Relaxed structures from a DFT study of Pt on Al's site in ScAl7N8 (Cm)

They can include metastable forms and reference structures, such as a clean host or a free molecule. Learned potentials proposed many of the starting structures, and made any amorphous part.

A periodic cell (Al55N64PtSc8, charge -2, atomic moments summing to 0.8 μB), relaxed in r2SCAN:
128
Lattice="-10.0372 -6.3218 -0.0035 10.0372 -6.3218 0.0035 0.0141 -6.3218 10.9645" pbc="T T T"
N -2.965 -9.464 0.012
Al 0.041 -9.501 0.039
N 1.976 -9.501 0.013
N -8.126 -6.321 0.014
N -2.513 -6.322 0.05
Sc -0.179 -6.322 0.004
N 2.013 -6.321 0.012
Al 5.024 -6.321 0.036
N 6.991 -6.322 0.023
Sc 9.922 -6.322 0.006
N -2.965 -3.18 0.013
Al 0.041 -3.142 0.039
N 1.976 -3.143 0.012
Al -2.506 -11.031 0.95
Al 2.534 -7.89 0.933
Al 2.534 -4.752 0.933
Al 2.496 -11.107 0.966
N -0.623 -10.965 1.01
N -0.516 -8.057 1.037
Al -7.542 -7.859 0.963
Al -2.409 -7.915 0.962
Al 7.531 -7.934 0.953
N 4.434 -7.842 0.968
N 4.434 -4.801 0.968
Al -2.408 -4.728 0.962
N -0.515 -4.586 1.037
N -0.623 -1.678 1.01
N -5.709 -7.841 1.134
N -5.708 -4.806 1.131
Al -5.008 -11.063 2.736
Al 5.03 -7.902 2.739
N -3.096 -11.069 2.765
N 1.891 -11.057 2.791
Al -0.002 -11.048 2.764
N -8.147 -7.909 2.788
Al -4.978 -7.857 2.78
N -3.067 -7.881 2.771
Al 0.066 -7.934 2.768
N 1.969 -7.923 2.777
N 6.941 -7.897 2.769
Al 10.034 -7.917 2.767
Al -4.978 -4.788 2.778
N -3.067 -4.764 2.771
Al 0.066 -4.71 2.769
N 1.969 -4.721 2.777
N 4.411 -6.322 3.55
Al -2.514 -9.476 3.647
N -0.635 -9.481 3.568
N -5.651 -6.322 3.612
N -0.635 -3.162 3.568
Al -2.474 -12.644 3.663
N -0.561 -12.643 3.675
Al 2.498 -12.644 3.659
Al -7.45 -9.464 3.661
N -5.536 -9.465 3.668
Al 2.588 -9.502 3.664
N 4.501 -9.501 3.67
Al 7.524 -9.491 3.65
Al -2.414 -6.322 3.661
N -0.493 -6.322 3.675
Al 2.53 -6.322 3.651
N -2.968 -12.644 5.49
Al 0.023 -12.644 5.513
N 1.971 -12.644 5.513
Sc 5.04 -12.644 5.515
N -7.972 -9.475 5.484
Al -4.976 -9.451 5.487
N -3.025 -9.471 5.501
Sc 0.002 -9.479 5.489
N 2.066 -9.492 5.487
Al 5.061 -9.516 5.489
N 7.013 -9.496 5.504
Sc 10.039 -9.486 5.492
N -2.927 -6.322 5.488
Al 0.051 -6.322 5.525
N 2.009 -6.322 5.513
Sc 4.99 -6.322 5.516
Al -2.465 -14.212 6.427
Al 2.553 -14.235 6.436
Al -2.465 -11.076 6.428
Al 2.553 -11.053 6.436
Al 7.579 -11.078 6.441
Al -7.469 -11.036 6.44
N -5.597 -10.907 6.404
N 4.441 -8.059 6.406
Al -2.458 -7.888 6.438
Al 2.569 -7.93 6.444
N -0.585 -14.138 6.459
N -0.584 -11.15 6.459
N 4.436 -10.983 6.479
N -5.602 -7.984 6.476
N -0.581 -7.807 6.476
N -0.58 -4.837 6.476
N -3.06 -14.251 8.227
Al 0.035 -14.208 8.224
N 1.94 -14.216 8.239
N -8.127 -11.064 8.236
Al 0.035 -11.08 8.224
N 1.94 -11.072 8.239
Al -4.965 -10.999 8.163
N -3.06 -11.037 8.228
Al 5.035 -11.049 8.247
N 6.949 -11.047 8.247
Al 5.072 -7.967 8.166
Al -5.003 -7.917 8.244
N -3.089 -7.92 8.244
Al 0.023 -7.886 8.239
N 1.91 -7.903 8.239
Al 0.023 -4.758 8.239
N -5.652 -12.644 8.604
N -0.592 -12.644 8.962
N -5.658 -9.477 9.002
N 4.379 -9.491 9.004
N -0.655 -6.322 9.007
Al 2.506 -15.813 9.125
Al -7.466 -12.645 9.138
Al 7.507 -12.644 9.125
Al 2.506 -9.476 9.124
Al -2.441 -15.796 9.157
N -0.526 -15.805 9.153
Al -2.508 -12.644 9.158
Al 2.546 -12.644 9.165
N 4.48 -12.644 9.152
Al -2.441 -9.492 9.157
N -0.526 -9.482 9.154
Pt -5.247 -12.65 10.605
Sc -5.041 -15.674 10.957
Sc -5.041 -9.612 10.959

A periodic cell (Al55N64PtSc8, charge -2, atomic moments summing to 0.8 μB), relaxed in r2SCAN:
128
Lattice="-10.0372 -6.3218 -0.0035 10.0372 -6.3218 0.0035 0.0141 -6.3218 10.9645" pbc="T T T"
N -2.934 -9.496 0.003
Al 0.018 -9.503 0.023
Sc -5.032 -9.419 0.011
N 2.006 -6.333 0
Al 5.026 -6.34 0.032
N 6.992 -6.325 0.013
Pt -4.617 -6.06 0.016
Al 0.024 -3.154 0.025
N 1.951 -3.163 0.001
Al -2.489 -11.058 0.941
Al 2.534 -7.907 0.922
Al 7.56 -7.915 0.944
Al 2.529 -4.76 0.926
Al -2.44 -4.723 0.911
Al 2.443 -11.082 0.958
N -0.604 -10.988 0.998
N -0.521 -8.06 1.034
Al -2.403 -7.968 0.963
Al -7.511 -7.889 0.953
N 4.427 -7.849 0.965
N 4.423 -4.844 0.974
N -0.542 -4.614 1.012
N -0.596 -1.668 1
N -5.714 -7.965 1.113
N -5.811 -4.704 1.129
Al 5.025 -7.906 2.728
N -3.085 -4.763 2.741
Al 5.027 -4.755 2.736
Al 0.049 -4.719 2.749
N -3.093 -11.08 2.755
Al -0.012 -11.054 2.765
N 1.871 -11.056 2.798
N -8.143 -7.918 2.783
Al -4.998 -7.893 2.754
N -3.075 -7.895 2.758
Al 0.059 -7.938 2.765
N 1.96 -7.929 2.768
N 6.941 -7.897 2.755
Al -5.01 -4.777 2.758
N 1.954 -4.727 2.766
Al 0.007 -1.602 2.757
N 4.401 -6.332 3.545
Al 2.495 -12.649 3.643
Al -2.527 -9.484 3.645
N -0.647 -9.486 3.563
Al 7.511 -9.494 3.634
N -5.655 -6.333 3.58
Al -2.434 -6.325 3.64
Al 2.521 -6.327 3.64
N -0.644 -3.17 3.551
Al -2.469 -12.653 3.655
N -0.56 -12.653 3.669
Al -7.445 -9.476 3.653
N -5.532 -9.498 3.699
Al 2.585 -9.501 3.659
N 4.497 -9.49 3.69
N -0.51 -6.326 3.661
N -2.96 -12.646 5.48
Al 0.03 -12.649 5.503
N 1.981 -12.647 5.506
Sc 5.022 -12.646 5.494
N -7.965 -9.487 5.482
Al -4.983 -9.485 5.521
N -3.03 -9.479 5.499
Sc 0.006 -9.478 5.478
N 2.073 -9.483 5.487
Al 5.051 -9.487 5.515
N 7.003 -9.49 5.495
N -2.943 -6.322 5.471
Al 0.04 -6.32 5.509
N 1.997 -6.321 5.502
Sc 5.003 -6.318 5.496
Sc 0.004 -3.171 5.471
Al -2.468 -14.216 6.417
Al 2.56 -14.243 6.428
N -0.584 -14.144 6.448
N -0.575 -11.152 6.445
Al -2.459 -11.075 6.414
Al 2.56 -11.051 6.428
Al 7.567 -11.078 6.428
Al -7.469 -11.046 6.441
Al -2.466 -7.886 6.423
Al 2.564 -7.918 6.439
N -5.59 -10.956 6.473
N 4.44 -10.974 6.477
N -5.597 -7.993 6.474
N 4.442 -8.009 6.462
N -0.585 -7.805 6.464
N -0.589 -4.837 6.465
Al -4.985 -14.231 8.236
N -3.068 -14.24 8.221
Al 0.052 -14.217 8.206
N 1.952 -14.222 8.229
N -8.124 -11.072 8.232
Al 0.058 -11.073 8.206
N 1.957 -11.069 8.23
N -3.045 -11.042 8.212
Al 5.034 -11.036 8.247
N 6.948 -11.046 8.238
Al -5.001 -7.925 8.242
N -3.086 -7.915 8.229
Al 0.029 -7.881 8.224
N 1.921 -7.889 8.233
Al 0.021 -4.758 8.226
Al -4.967 -11.052 8.256
N -0.557 -12.643 8.941
N -5.62 -12.638 8.956
N -5.653 -9.481 9.02
N 4.386 -9.472 9.022
N -0.647 -6.322 9.009
Al -2.442 -15.796 9.142
N -0.531 -15.803 9.133
Al 2.51 -15.816 9.128
Al -2.452 -12.644 9.085
N 4.484 -12.643 9.145
Al 7.511 -12.644 9.12
Al -2.424 -9.483 9.131
N -0.512 -9.481 9.126
Al 2.51 -9.472 9.128
Al -7.466 -12.64 9.15
Al 2.553 -12.647 9.155
Sc -4.977 -9.604 10.95
N 1.944 -15.814 10.958
N -8.03 -12.655 10.959
N -2.489 -12.714 10.95
Sc -0.14 -12.66 10.953
Sc 9.999 -12.654 10.957
N -2.881 -9.456 10.951

A periodic cell (Al27N32PtSc4, charge -2, atomic moments summing to 0.9 μB), relaxed in r2SCAN with forces of up to 0.15 eV/Å left:
64
Lattice="-5.0116 6.3218 5.4805 5.0116 6.3218 -5.4805 -5.0257 6.3218 -5.484" pbc="T T T"
Al 0.018 11.038 -8.186
N -0.658 9.475 -7.433
Al -2.528 9.461 -7.327
Al -2.454 12.635 -7.303
N -0.546 12.631 -7.299
Al -2.532 15.799 -7.33
Sc -0.017 9.361 -5.482
N 2.07 9.441 -5.469
N -3.055 9.469 -5.485
N -2.947 12.635 -5.479
Al -4.979 15.824 -5.477
N -3.044 15.803 -5.478
N 2.341 6.297 -5.447
Al -4.986 9.447 -5.448
Sc -5.025 12.629 -5.399
Al -2.447 11.046 -4.563
Al -2.443 14.219 -4.559
N -5.614 14.365 -4.557
Al -2.504 7.866 -4.526
Al 2.58 7.899 -4.514
N -5.569 7.984 -4.465
N -5.614 10.907 -4.517
N -0.572 11.125 -4.55
N -5.558 17.266 -4.46
N -0.701 7.92 -4.352
N -3.062 11.017 -2.768
Al 0.009 11.06 -2.78
N -3.075 14.243 -2.752
Al -4.992 14.289 -2.803
N -3.101 4.72 -2.677
N 1.942 4.743 -2.709
Al -4.994 7.901 -2.711
N -3.103 7.893 -2.683
Al 0.014 7.87 -2.705
N 1.929 7.872 -2.713
Al -4.99 11.026 -2.726
Al 0.035 4.744 -2.646
N -5.692 12.69 -2.272
N -5.681 9.452 -1.967
N -0.625 12.637 -2.024
N -0.611 6.315 -1.851
Al -7.521 12.646 -1.875
Al -2.437 3.143 -1.811
N -0.532 3.121 -1.785
Al -2.497 6.309 -1.815
Al -2.429 9.475 -1.829
N -0.521 9.502 -1.809
Al -2.532 12.622 -1.85
Pt -4.929 12.372 -0.329
Al -4.982 6.318 0.02
N -3.027 6.307 0.033
N -2.927 9.483 -0.003
Sc -5.008 9.601 -0.031
N -8.027 12.63 -0.028
Sc -0.114 12.628 -0.035
Al -2.463 4.693 0.941
N -5.582 7.835 0.933
Al -2.466 7.922 0.931
Al -2.424 11.025 0.961
Al -7.52 11.084 0.964
N -5.694 11.03 1.196
N -3.108 4.726 2.735
Al -5.005 7.894 2.703
N -3.115 7.909 2.726

A periodic cell (Al55N64PtSc8, charge -2, atomic moments summing to 0.9 μB), relaxed in r2SCAN:
128
Lattice="-10.0372 -6.3218 -0.0035 10.0372 -6.3218 0.0035 0.0141 -6.3218 10.9645" pbc="T T T"
N -2.92 -9.495 0.004
Al 0.026 -9.497 0.028
Sc -0.132 -6.328 -0.001
N 2.006 -6.316 0.003
Al 5.027 -6.311 0.034
N 6.99 -6.325 0.017
N -2.943 -3.169 0.007
Al 0.026 -3.15 0.03
N 1.958 -3.148 0.006
N -2.674 -6.334 0.056
Al -2.48 -11.055 0.943
Al 2.536 -7.89 0.93
Al 7.55 -7.922 0.945
Al 2.545 -4.744 0.929
Al 2.551 -11.07 0.953
N -0.593 -10.988 0.994
N -0.542 -8.042 1.023
Al -7.495 -7.883 0.958
Al -2.434 -7.939 0.966
N 4.425 -7.808 0.975
N 4.432 -4.807 0.971
Al -2.446 -4.72 0.966
N -0.551 -4.612 1.016
N -0.601 -1.663 0.992
N -5.689 -4.684 1.109
N -5.679 -7.949 1.176
Al -5.004 -11.062 2.733
Al 5.03 -7.894 2.74
N -3.087 -11.073 2.757
Al 0.015 -11.052 2.754
N 1.904 -11.055 2.776
N -8.136 -7.906 2.772
Al -4.967 -7.879 2.807
N -3.06 -7.89 2.779
Al 0.057 -7.931 2.76
N 1.96 -7.921 2.767
N 6.947 -7.893 2.759
Al -4.991 -4.76 2.755
N -3.073 -4.761 2.772
Al 0.053 -4.715 2.755
N 1.958 -4.718 2.765
Al 0.008 -1.593 2.754
N -0.636 -3.16 3.549
Al 2.508 -12.64 3.644
Al -2.507 -9.485 3.647
N -0.628 -9.487 3.557
Al 7.517 -9.487 3.644
N -5.645 -6.314 3.588
Al 2.528 -6.319 3.641
N 4.408 -6.317 3.552
Al -2.467 -12.644 3.658
N -0.552 -12.644 3.666
Al -7.448 -9.464 3.654
N -5.535 -9.48 3.692
Al 2.595 -9.497 3.656
N 4.506 -9.479 3.694
Al -2.422 -6.321 3.659
N -0.501 -6.322 3.668
N -2.966 -12.642 5.481
Al 0.028 -12.641 5.503
N 1.975 -12.639 5.501
Sc 5.029 -12.636 5.499
N -7.981 -9.468 5.474
Al -4.977 -9.457 5.498
N -3.023 -9.474 5.501
Sc 0.001 -9.48 5.484
N 2.065 -9.487 5.481
Al 5.059 -9.493 5.511
N 7.015 -9.492 5.499
Sc 10.029 -9.484 5.48
N -2.937 -6.323 5.484
Al 0.048 -6.322 5.517
N 2.004 -6.32 5.504
Sc 4.991 -6.323 5.516
Al -2.468 -14.211 6.417
Al 2.55 -14.23 6.427
Al -2.468 -11.078 6.425
Al 7.571 -11.078 6.433
Al -7.476 -11.029 6.423
Al 2.553 -11.049 6.429
N -5.604 -10.913 6.411
Al -2.464 -7.886 6.433
Al 2.576 -7.928 6.437
N -0.583 -14.132 6.451
N -0.586 -11.152 6.457
N 4.434 -10.978 6.473
N -5.603 -7.979 6.471
N 4.447 -8.037 6.451
N -0.585 -7.805 6.47
N -0.588 -4.838 6.465
N -3.055 -14.255 8.208
Al -4.978 -14.244 8.248
Al 0.025 -14.201 8.217
N 1.931 -14.205 8.23
N -8.142 -11.051 8.213
Al 0.026 -11.084 8.222
N 1.928 -11.075 8.231
N 6.952 -11.052 8.241
Al -4.988 -10.99 8.172
N -3.074 -11.038 8.224
Al 5.034 -11.048 8.237
Al -5.004 -7.913 8.239
N -3.087 -7.916 8.241
Al 0.019 -7.887 8.23
N 1.907 -7.898 8.226
Al 0.012 -4.751 8.226
N -5.671 -12.587 8.709
N -0.619 -12.643 8.983
N -5.669 -9.469 9.002
N 4.362 -9.505 8.995
N -0.639 -6.319 9.023
Al -2.437 -15.797 9.14
N -0.527 -15.8 9.138
Al 2.495 -15.803 9.118
Al -2.537 -12.654 9.14
Al -7.484 -12.627 9.088
N 4.479 -12.642 9.147
Al 7.517 -12.644 9.13
Al -2.442 -9.491 9.148
N -0.529 -9.483 9.142
Al 2.5 -9.478 9.12
Al 2.551 -12.639 9.152
Pt -4.918 -12.907 10.651
Sc -4.992 -15.705 10.928
N -7.969 -12.642 10.94
N 1.967 -15.806 10.963
Sc -5.024 -9.55 10.958
Sc 0.004 -6.325 10.957

A periodic cell (Al27N32PtSc4, charge +3), relaxed in HSE06 with forces of up to 0.13 eV/Å left:
64
Lattice="-5.0116 6.3218 5.4805 5.0116 6.3218 -5.4805 -5.0257 6.3218 -5.484" pbc="T T T"
Al -0.007 11.079 -8.222
N -0.621 9.497 -7.409
Al -2.509 9.482 -7.33
Al -2.424 12.652 -7.294
N -0.523 12.652 -7.295
N 1.792 6.331 -5.475
Al -5.012 9.478 -5.471
N -3.046 9.492 -5.475
Sc 0.028 9.545 -5.501
N 2.068 9.485 -5.486
N -2.988 12.652 -5.493
Al -5.012 15.827 -5.47
N -3.046 15.812 -5.475
Al -2.469 11.104 -4.558
Al -2.469 14.201 -4.558
N -5.596 7.933 -4.544
Al 2.54 7.92 -4.545
Al -2.541 7.985 -4.488
N -5.607 10.967 -4.503
N -0.582 11.164 -4.504
N -5.607 14.337 -4.503
N -5.596 17.372 -4.544
N -0.612 7.839 -4.434
Al -4.923 10.961 -2.795
Al -4.924 14.344 -2.795
N -3.101 4.739 -2.721
N 1.979 4.762 -2.727
Al -5.018 7.904 -2.742
N -3.102 7.922 -2.721
N 1.979 7.899 -2.727
N -3.053 11.049 -2.738
Al 0.004 11.093 -2.737
N -3.054 14.255 -2.738
Al 0.119 4.765 -2.63
Al 0.118 7.895 -2.631
N -0.614 6.33 -1.962
Al -7.489 12.652 -1.959
N -5.546 12.653 -1.955
N -5.632 9.486 -1.928
Al -2.537 12.652 -1.856
N -0.638 12.653 -1.872
Al -2.434 3.173 -1.827
N -0.521 3.179 -1.84
Al -2.517 6.331 -1.842
Al -7.52 9.501 -1.85
Al -2.433 9.488 -1.828
N -0.52 9.482 -1.84
Al -4.964 6.33 0.022
N -3.008 6.331 0.014
Sc -0.028 6.33 0.003
Sc -4.983 9.438 -0.021
N -2.944 9.498 -0.006
Sc -9.86 12.653 -0.034
N -7.646 12.653 -0.02
Pt -5.352 12.651 -0.019
Al -2.466 4.731 0.937
Al -2.466 7.93 0.937
Al -2.471 11.063 0.935
N -5.593 7.819 0.976
Al -7.552 10.998 0.992
N -5.624 11.143 1.048
N -3.092 4.759 2.749
Al -5.008 7.89 2.743
N -3.092 7.901 2.749

A periodic cell (Al27N32PtSc4, charge +2, net moment 1 μB), relaxed in HSE06:
64
Lattice="-5.0116 6.3218 5.4805 5.0116 6.3218 -5.4805 -5.0257 6.3218 -5.484" pbc="T T T"
Al -0.011 11.066 -8.212
N -0.626 9.483 -7.407
Al -2.513 9.471 -7.325
Al -2.432 12.642 -7.284
N -0.531 12.642 -7.287
Al -5.011 9.45 -5.466
N -3.042 9.467 -5.464
Sc 0.005 9.485 -5.482
N 2.051 9.464 -5.48
N -2.982 12.642 -5.478
Al -5.011 15.834 -5.466
N -3.042 15.817 -5.464
Sc -5.049 12.642 -5.44
Al -2.467 11.084 -4.553
Al -2.467 14.2 -4.553
N -5.603 7.911 -4.534
Al 2.526 7.894 -4.542
Al -2.503 7.955 -4.472
N -5.615 10.93 -4.517
N -0.581 11.142 -4.506
N -5.615 14.354 -4.517
N -5.604 17.374 -4.534
N -0.611 7.821 -4.361
Al -4.939 10.965 -2.802
Al -4.939 14.32 -2.802
N -3.109 4.732 -2.708
N 1.971 4.755 -2.713
Al -5.022 7.896 -2.732
N -3.109 7.909 -2.708
N 1.971 7.885 -2.713
N -3.058 11.036 -2.74
Al 0.001 11.078 -2.736
N -3.058 14.248 -2.74
Al 0.095 4.766 -2.619
Al 0.095 7.875 -2.619
N -5.552 12.642 -2.061
Al -7.467 12.642 -1.976
N -0.618 6.32 -1.895
N -5.637 9.479 -1.926
Al -2.54 12.642 -1.853
N -0.636 12.642 -1.876
Al -2.442 3.161 -1.819
N -0.527 3.16 -1.826
Al -2.516 6.32 -1.824
Al -7.524 9.491 -1.844
Al -2.441 9.48 -1.819
N -0.526 9.48 -1.826
Pt -5.337 12.642 -0.079
Al -4.972 6.32 0.03
N -3.02 6.32 0.027
Sc -5.006 9.477 -0.002
N -2.96 9.498 0
Sc -9.851 12.642 -0.034
N -7.642 12.642 -0.037
N -3.2 12.642 -0.013
Al -2.473 4.71 0.935
Al -2.473 7.931 0.935
Al -2.485 11.068 0.938
N -5.593 7.82 0.975
Al -7.515 11.007 1.009
N -5.622 11.141 1.12
N -3.098 4.743 2.747
Al -5.011 7.884 2.745
N -3.099 7.897 2.747

A periodic cell (Al27N32PtSc4, charge +1), relaxed in HSE06 with forces of up to 0.14 eV/Å left:
64
Lattice="-5.0116 6.3218 5.4805 5.0116 6.3218 -5.4805 -5.0257 6.3218 -5.484" pbc="T T T"
Al -0.012 11.068 -8.207
N -0.628 9.486 -7.412
Al -2.512 9.473 -7.326
Al -2.437 12.642 -7.278
N -0.536 12.642 -7.282
Al -5.006 9.43 -5.467
Sc -0.014 9.421 -5.47
N 2.039 9.45 -5.481
N -3.034 9.452 -5.46
N -2.971 12.642 -5.466
N -3.034 15.832 -5.46
Al -5.006 15.854 -5.467
Sc -5.041 12.642 -5.385
Al -2.457 11.072 -4.556
Al -2.457 14.212 -4.555
N -5.607 7.897 -4.53
Al -2.465 7.932 -4.461
Al 2.515 7.877 -4.545
N -5.622 10.897 -4.531
N -0.574 11.126 -4.517
N -5.622 14.386 -4.531
N -5.607 17.387 -4.53
N -0.606 7.802 -4.304
Al -4.948 10.964 -2.812
Al -4.948 14.32 -2.812
N -3.113 4.738 -2.7
N 1.966 4.76 -2.703
Al -5.024 7.894 -2.727
N -3.113 7.903 -2.7
N 1.966 7.881 -2.703
N -3.057 11.031 -2.748
Al 0.002 11.072 -2.745
N -3.057 14.253 -2.748
Al 0.075 4.782 -2.602
Al 0.075 7.858 -2.602
N -5.556 12.642 -2.172
Al -7.452 12.642 -1.999
N -5.64 9.476 -1.931
Al -2.537 12.642 -1.858
N -0.629 12.642 -1.893
Al -2.445 3.16 -1.816
N -0.529 3.152 -1.817
Al -2.508 6.32 -1.806
N -0.614 6.32 -1.818
Al -7.524 9.49 -1.845
Al -2.445 9.48 -1.816
N -0.529 9.488 -1.817
Pt -5.329 12.642 -0.169
N -7.641 12.642 -0.063
Al -4.975 6.32 0.032
N -3.026 6.32 0.04
Sc -5.025 9.541 0.01
N -2.972 9.512 0
Sc -9.844 12.642 -0.043
N -3.181 12.642 -0.039
Al -2.478 4.694 0.928
Al -2.478 7.946 0.928
Al -2.497 11.085 0.936
N -5.585 7.836 0.963
Al -7.476 11.03 1.019
N -5.617 11.16 1.177
N -3.102 4.736 2.739
Al -5.01 7.89 2.736
N -3.102 7.904 2.739

A periodic cell (Al27N32PtSc4, net moment 1 μB), relaxed in HSE06:
64
Lattice="-5.0116 6.3218 5.4805 5.0116 6.3218 -5.4805 -5.0257 6.3218 -5.484" pbc="T T T"
Al -0.013 11.068 -8.209
N -0.641 9.49 -7.431
Al -2.517 9.472 -7.328
Al -2.445 12.642 -7.278
N -0.54 12.642 -7.28
Al -5.007 9.424 -5.461
Sc -0.014 9.417 -5.483
N -3.044 9.457 -5.465
N 2.048 9.45 -5.48
N -2.975 12.642 -5.464
N -3.044 15.827 -5.465
Al -5.007 15.86 -5.461
Sc -5.046 12.642 -5.388
Al -2.457 11.068 -4.553
Al -2.457 14.216 -4.553
N -5.605 7.891 -4.526
Al -2.439 7.943 -4.463
Al 2.513 7.874 -4.546
N -5.62 10.894 -4.54
N -0.576 11.133 -4.518
N -5.62 14.39 -4.54
N -5.605 17.393 -4.526
N -0.613 7.916 -4.284
Al -4.963 10.978 -2.806
Al -4.963 14.306 -2.805
N -3.115 4.738 -2.697
N 1.962 4.761 -2.701
Al -5.024 7.894 -2.729
N -3.115 7.903 -2.697
N 1.962 7.88 -2.701
N -3.06 11.03 -2.746
Al -0.001 11.072 -2.746
N -3.06 14.254 -2.746
Al 0.063 4.761 -2.613
Al 0.063 7.879 -2.613
N -5.565 12.642 -2.228
N -5.652 9.473 -1.951
Al -7.43 12.642 -1.985
N -0.629 12.642 -1.893
N -0.528 3.134 -1.795
Al -2.44 3.158 -1.815
Al -2.505 6.32 -1.811
N -0.613 6.32 -1.831
Al -7.529 9.49 -1.847
Al -2.44 9.483 -1.815
N -0.527 9.506 -1.795
Al -2.54 12.642 -1.848
Pt -5.294 12.642 -0.16
Al -4.976 6.32 0.034
N -3.023 6.32 0.04
Sc -5.026 9.546 -0.002
N -2.964 9.512 0.001
Sc -9.833 12.642 -0.042
N -7.638 12.642 -0.049
N -3.151 12.642 -0.028
Al -2.475 4.691 0.931
Al -2.474 7.949 0.931
Al -2.499 11.088 0.935
N -5.588 7.829 0.962
Al -7.451 11.019 1.017
N -5.625 11.046 1.196
N -3.106 4.74 2.74
Al -5.013 7.89 2.734
N -3.105 7.9 2.74

A periodic cell (Al27N32PtSc4, charge -1, net moment 2 μB), relaxed in HSE06:
64
Lattice="-5.0116 6.3218 5.4805 5.0116 6.3218 -5.4805 -5.0257 6.3218 -5.484" pbc="T T T"
Al 0.025 11.034 -8.177
N -0.638 9.469 -7.401
Al -2.519 9.475 -7.325
Al -2.45 12.642 -7.315
N -0.545 12.642 -7.305
Sc -0.005 9.371 -5.472
Al -4.979 9.489 -5.459
N -3.053 9.489 -5.482
N 2.078 9.47 -5.476
N -2.937 12.642 -5.484
Al -4.979 15.795 -5.458
N -3.053 15.795 -5.482
Pt 0.335 6.32 -5.416
Sc -5.004 12.642 -5.447
Al -2.443 11.057 -4.562
Al -2.443 14.227 -4.562
Al -2.573 7.861 -4.53
Al 2.628 7.945 -4.525
N -5.535 8.026 -4.461
N -5.604 10.966 -4.509
N -0.56 11.111 -4.545
N -5.604 14.318 -4.509
N -5.535 17.258 -4.461
N -0.744 7.854 -4.384
Al 0.051 11.062 -2.777
N -3.102 4.728 -2.677
Al 0.009 4.766 -2.709
N 1.937 4.754 -2.737
Al -4.987 7.928 -2.697
N -3.102 7.913 -2.677
Al 0.009 7.875 -2.709
N 1.936 7.887 -2.737
Al -4.99 11.042 -2.743
N -3.065 11.043 -2.749
Al -4.99 14.242 -2.743
N -3.065 14.241 -2.749
N -5.604 12.642 -1.975
N -0.564 12.642 -2.043
N -0.615 6.32 -1.876
N -5.65 9.494 -1.921
Al -2.437 12.642 -1.919
N -0.519 3.145 -1.815
Al -2.433 3.156 -1.823
Al -2.507 6.32 -1.821
Al -7.53 9.487 -1.844
Al -2.432 9.484 -1.823
N -0.519 9.495 -1.815
Al -7.49 12.642 -1.813
Al -4.985 6.32 0.019
N -3.033 6.32 0.028
N -2.934 9.492 0.005
Sc -5.016 9.592 0.009
N -8.09 12.642 -0.017
N -2.546 12.642 -0.034
Sc -0.154 12.642 -0.035
Al -2.46 4.723 0.94
N -5.571 7.852 0.935
Al -2.46 7.917 0.94
Al -2.383 11.017 0.955
Al -7.585 11.101 0.951
N -5.756 11.108 1.096
N -3.07 4.738 2.742
Al -4.961 7.9 2.703
N -3.07 7.903 2.742

A periodic cell (Al27N32PtSc4, charge -2, net moment 1 μB), relaxed in HSE06:
64
Lattice="-5.0116 6.3218 5.4805 5.0116 6.3218 -5.4805 -5.0257 6.3218 -5.484" pbc="T T T"
Al 0.01 11.032 -8.159
N -0.641 9.459 -7.388
Al -2.518 9.462 -7.305
Al -2.455 12.642 -7.284
N -0.552 12.642 -7.284
Sc -0.007 9.324 -5.458
Al -4.988 9.466 -5.459
N -3.06 9.473 -5.467
N 2.073 9.465 -5.464
N -2.948 12.642 -5.457
Al -4.989 15.819 -5.459
N -3.061 15.811 -5.468
Sc -5.021 12.642 -5.397
Pt 0.46 6.316 -5.166
Al -2.448 11.045 -4.555
N -0.565 11.096 -4.553
Al -2.448 14.24 -4.555
Al -2.582 7.846 -4.518
Al 2.601 7.929 -4.501
N -5.61 10.927 -4.529
N -5.61 14.358 -4.529
N -5.547 8.015 -4.443
N -5.548 17.271 -4.443
N -0.768 7.851 -4.341
Al -5.012 11.057 -2.753
Al 0.036 11.056 -2.78
Al -5.012 14.229 -2.754
N -3.073 14.25 -2.75
N -3.118 4.734 -2.658
N 1.953 4.741 -2.685
Al 0.022 4.786 -2.696
Al -5.001 7.931 -2.679
N -3.117 7.907 -2.659
Al 0.022 7.855 -2.697
N 1.953 7.9 -2.686
N -3.073 11.035 -2.75
N -5.661 12.643 -2.139
N -0.581 12.642 -2.06
N -5.652 9.504 -1.907
Al -2.464 12.642 -1.921
N -0.528 3.142 -1.808
Al -2.44 3.158 -1.813
Al -2.509 6.321 -1.8
N -0.619 6.32 -1.83
Al -7.53 9.501 -1.824
Al -2.439 9.483 -1.813
N -0.527 9.499 -1.809
Al -7.473 12.642 -1.839
Al -4.989 6.321 0.033
N -3.038 6.32 0.049
N -2.937 9.497 0.016
Sc -5.017 9.64 0.022
N -8.102 12.642 -0.028
N -2.507 12.644 -0.048
Sc -0.18 12.643 -0.039
N -5.577 7.867 0.927
Al -2.461 4.714 0.953
Al -2.461 7.927 0.953
Al -2.412 11.035 0.979
Al -7.596 11.115 0.963
N -5.783 11.109 1.141
N -3.094 4.725 2.744
Al -4.976 7.907 2.7
N -3.094 7.916 2.744
